DFT results

1. cubic VCr₂Mn (F4̄3m), (110) surface, t_film = 8.0 Å: DFT-PBEsol (remark: doubtful) net spin moment 0.12 μB per atom
2. tetragonal Nb₃Ru₅B₂ (P4/mbm), neutral O at an interstitial site, supercell of 40 atoms: HISS density of electronic states g(E) within roughly 0.4 eV on either side of the Fermi level 0.146 states/eV per atom
3. trigonal MgCd₄Hg₃S₈ (P3m1), Al substitutional on Hg (site 3 of 3), 1 out of 9: AM05 (remark: doubtful) total spin moment m_s of the cell 0.000 Bohr magnetons, max. atomic spin moment m_s 0.000 Bohr magnetons
4. monoclinic Sc₂Pd₂Ge (C2/c): AM05 density of electronic states g(E) within roughly 0.2 eV on either side of the Fermi level 0.508 states/eV per atom
5. monoclinic FeBi₂SnO₆ (P2₁/c), (010) surface, t_film = 12.0 Å: r²SCAN+rVV10 (remark: doubtful: it includes the strain energy of another functional's geometry) specific surface energy 1.00 J/m²
6. cubic AuNi₅Se₈ (F4̄3m), neutral vacant Se site (next to 1 Au and 3 Ni), 28-atom supercell, referenced to the pure elements: PET-OMat-S (machine-learned potential) ΔE_f 0.99 eV
7. tetragonal Mg₂Sc₃Cu (P4/mmm), (110) surface, t_film = 4.6 Å: DFT (r2SCAN) specific surface energy 1.14 J/m²
8. hexagonal CuCNS (P6₃mc), Co substitutional on Cu, 1 out of 8: DFT-PBEsol total spin moment m_s of the cell 2 Bohr magnetons, max. atomic spin moment m_s 1.430 Bohr magnetons
9. rhombohedral ordered Sr₀.₅Ca₀.₅Sn₃ (R3̄m), (101̄1) surface, t_film = 11.5 Å: WC workfunction 3.38 eV
10. orthorhombic ordered Cs₀.₅K₀.₅C (Pnma), (010) surface, t_film = 5.9 Å: hybrid DFT (HSE06) specific surface energy 0.21 J/m²
11. tetragonal Sr₂Ag₄SbAs₃ (P4̄m2), neutral native Sb interstitial, supercell of 30 atoms: WC density of electronic states g(E) within roughly 0.4 eV on either side of the Fermi level 0.237 states/eV per atom
12. monoclinic CaAl₂O₄ (P2₁/m), Ge substitutional on O (site 2 of 4), 1 out of 32: r²SCAN+D3(BJ)-ATM computed largest spacing between adjacent energy levels near the Fermi level 1.890 eV, computed HOMO-LUMO energy gap ΔE_HL 1.890 eV
13. tetragonal Ca₅Ag₄Zn (P4/mmm), (110) surface, t_film = 7.8 Å: DFT-PBEsol workfunction 3.01 eV
14. orthorhombic WTiIr₂O₈ (Cmm2), neutral vacant Ir site (site 2 of 2), supercell of 24 atoms: DFT-PBEsol density of electronic states g(E) within roughly 0.4 eV on either side of the Fermi level 0.396 states/eV per atom
15. trigonal Hf₄Bi₂AsP (P3̄m1), neutral native Hf interstitial, supercell of 32 atoms: DFT (LDA) density of electronic states g(E) within roughly 0.4 eV on either side of the Fermi level 0.380 states/eV per atom
16. orthorhombic Nb₅SnGe₂ (Fmmm), W substitutional on Nb (site 2 of 3), 1 out of 20: DFT (r2SCAN) density of electronic states g(E) within roughly 0.4 eV on either side of the Fermi level 0.448 states/eV per atom
17. orthorhombic CoNiSi₄ (Pmmn), Al substitutional on Co, 1 out of 4: MACE-MPA-0 (machine-learned potential) substitution energy 3.44 eV
18. AsSeCl (P21/m): MGGAC hole conductivity effective mass (directional harmonic mean) 1.142 m0
19. trigonal BeHg₂Te₃ (P3m1): DFT-PBEsol polycrystalline shear modulus in the Voigt-Reuss-Hill approximation 16.74 GPa, aggregate Young's modulus Y (VRH) 44.74 GPa, C11 64.86 GPa, C12 31.37 GPa, C13 32.74 GPa
20. tetragonal Y₄ScAs₅ (I4/m): PET-OMat-S (machine-learned potential) bulk modulus B_0 74 GPa
21. monoclinic GeSSe (P2₁/c): rev-vdW-DF2 (remark: doubtful) hole conductivity effective mass (directional harmonic mean) 0.728 m0
22. triclinic Mo₂OsTe₄ (P1̄): hybrid DFT (HSE06) computed electronic band gap 0.78 eV
23. tetragonal Zr₄NiCu (I422), (100) surface, t_film = 6.5 Å: DFT (r2SCAN) specific surface energy 1.89 J/m²
24. MoPd2Au2 (P-3m1), (10-10) surface, 9.7 Å film: DFT (LDA) density of electronic states g(E) within roughly 0.2 eV on either side of the Fermi level 0.676 states/eV per atom
25. CaPtAuAl2 (P4/nmm): DFT-PBEsol density of electronic states g(E) within roughly 0.4 eV on either side of the Fermi level 0.499 states/eV per atom
26. monoclinic MnCoFePt₅Pd₂Ni₂ (Pm): DFT-PBEsol net spin moment 0.94 μB per atom
27. Ag4CuZn5 (P4/mmm), (110) surface, 4.2 Å film: PET-MAD-S 1.6 (machine-learned potential) specific surface energy 0.96 J/m²
28. tetragonal ZrInTe (I4/mmm), (100) surface, t_film = 4.0 Å: DFT (r2SCAN) specific surface energy 0.83 J/m²
29. BaHfAs2 (P63/mmc), neutral Ba vacancy, 32-atom cell: WC density of electronic states g(E) within roughly 0.4 eV on either side of the Fermi level 0.269 states/eV per atom
30. orthorhombic Rh₅Sn (Cmmm): DFT-PBEsol (remark: without LO-TO splitting) highest Γ-point phonon frequency 232 cm⁻¹
31. MnSb2O6 (P-31m), neutral Mn interstitial, 27-atom cell, from the pure elements: AM05 (remark: doubtful: it includes the strain energy of another functional's geometry) ΔE_f 1.79 eV
32. monoclinic Ba₂Mg₂ScBi₄ (C2/m), (001) surface, t_film = 21.6 Å: hybrid DFT (HSE06) (remark: doubtful: it includes the strain energy of another functional's geometry) specific surface energy 0.41 J/m²